Calculated properties

Task: estimate the PBEsol result for VW2C2N in Amm2.
Answer: min. optical phonon freq. at Γ (imag. as negative) 206.6 cm-1, λ 0.102 and electron mean free path λ (300 K) 25.86 nm

Task: estimate the PET-OMat-S (machine-learned potential) result for AlMgAu6 in Fm-3m.
Answer: min. optical phonon freq. at Γ (imag. as negative) -29.71 cm-1

Q: What does PET-OMat-S (machine-learned potential) give for VMnF6 in R-3?
A: The min. optical phonon freq. at Γ (imag. as negative) is 65.09 cm-1.

Task: estimate the PET-OMAD-S (machine-learned potential) result for PbGe8Si3 in P3m1.
Answer: min. optical phonon freq. at Γ (imag. as negative) 28.32 cm-1